Task: estimate the PET-OMAD-S (machine-learned potential) result for rhombohedral MgLaPt4Al2 intermetallic [R-3m] (remark: without LO-TO splitting).
Answer: top optical phonon 376 cm-1

Q: What does DFT-PBEsol give for orthorhombic ScIrGa intermetallic [Pnma] (remark: without LO-TO splitting)?
A: The top optical phonon is 261 cm-1.

Task: estimate the rVV10 result for monoclinic Bi2ScSbTe6 [Pm] (remark: without LO-TO splitting).
Answer: top optical phonon 198 cm-1

Task: estimate the MACE-MPA-0 (machine-learned potential) result for rhombohedral AgAl7 intermetallic [R-3m] (remark: without LO-TO splitting).
Answer: top optical phonon 266 cm-1

Task: estimate the PET-OMAD-S (machine-learned potential) result for orthorhombic titanium tungsten boride (TiWB2) [Pmc2_1] (remark: without LO-TO splitting).
Answer: top optical phonon 669 cm-1

Q: What does PET-OMat-S (machine-learned potential) give for LaAg2Zn [R-3m] (remark: without LO-TO splitting)?
A: The top optical phonon is 144 cm-1.

Task: estimate the PET-OMat-S+D3(BJ) (machine-learned potential) result for orthorhombic BiSbS2I2 [Pmn2_1] (remark: without LO-TO splitting).
Answer: top optical phonon 310 cm-1

Q: What does SevenNet-l3i5 (machine-learned potential) give for orthorhombic GaB2P3 [Imm2] (remark: without LO-TO splitting)?
A: The top optical phonon is 732 cm-1.

Q: What does DFT-PBEsol give for tetragonal hafnium cobalt silicide (HfCoSi) [P4/nmm] (remark: without LO-TO splitting)?
A: The top optical phonon is 412 cm-1.

Task: estimate the DFT-PBEsol result for trigonal lanthanum iridium cobalt oxide (LaIrCoO6) [P312] (remark: without LO-TO splitting).
Answer: top optical phonon 689 cm-1

Task: estimate the PET-OMAD-S (machine-learned potential) result for rhombohedral tantalum niobium phosphide (Ta2NbP3) [R32] (remark: without LO-TO splitting).
Answer: top optical phonon 376 cm-1

Task: estimate the PET-OMat-S (machine-learned potential) result for Zr6AlAs2 [P-62m] (remark: without LO-TO splitting).
Answer: top optical phonon 414 cm-1

Task: estimate the DFT-PBEsol result for Ru3RhAl4 [I4/mmm] (remark: without LO-TO splitting).
Answer: top optical phonon 362 cm-1

Task: estimate the MACE-MPA-0+D3(BJ) (machine-learned potential) result for BiIn3Se6 [P21/m] (remark: without LO-TO splitting).
Answer: top optical phonon 208 cm-1

Q: What does PET-MAD-S 1.6 (machine-learned potential) give for orthorhombic Mg3Ir2Cu intermetallic [Cmmm] (remark: without LO-TO splitting)?
A: The top optical phonon is 360 cm-1.

Q: What does DFT-PBEsol give for rhombohedral Au2GeSb [R-3m] (remark: without LO-TO splitting)?
A: The top optical phonon is 144 cm-1.

Q: What does PET-MAD-S 1.6 (machine-learned potential) give for tetragonal MgZr2Mo intermetallic [P4/mmm] (remark: without LO-TO splitting)?
A: The top optical phonon is 227 cm-1.

Task: estimate the DFT-PBEsol result for orthorhombic CaPtZn3 intermetallic [Cmcm] (remark: without LO-TO splitting).
Answer: top optical phonon 228 cm-1

Task: estimate the PET-OMat-S (machine-learned potential) result for TaAuAl [P4/nmm] (remark: without LO-TO splitting).
Answer: top optical phonon 255 cm-1

Q: What does DFT-PBEsol give for tetragonal Nb6WPt intermetallic [I4/mmm] (remark: without LO-TO splitting)?
A: The top optical phonon is 245 cm-1.

Task: estimate the EAM (force field) result for monoclinic Fe7Ni3 intermetallic [C2/m] (remark: without LO-TO splitting).
Answer: top optical phonon 288 cm-1

Q: What does DFT (LDA) give for tetragonal barium yttrium oxide (BaY2O2) [I4/mmm] (remark: without LO-TO splitting)?
A: The top optical phonon is 516 cm-1.

Q: What does SevenNet-l3i5 (machine-learned potential) give for rhombohedral strontium palladium fluoride (SrPdF6) [R-3m] (remark: without LO-TO splitting)?
A: The top optical phonon is 581 cm-1.

Task: estimate the DFT-PBEsol result for Zr3N2 [Immm] (remark: without LO-TO splitting).
Answer: top optical phonon 534 cm-1